First-principles data

According to DFT-HSE06, MnSn2O2Cl2 (C2/m) (spins up-up-down) has a calculated Eg of 3.35 eV.
At the DFT-PBEsol level, S2ScTl (R-3m, no. 166) shows an elastic Debye temperature θD of 280.2 K.
At the DFT-PBEsol level, Br6Rb2Ta (Fm-3m, no. 225) shows a cell volume per atom of 31.6 Å³/atom.
At the DFT-r2SCAN level, Pd4Cu3Ge (I4/mmm) (+2.4% biaxial strain in the (001) plane, other dimensions held) (remark: doubtful) shows a ΔE vs. the undeformed cell of 16.23 meV atom⁻¹.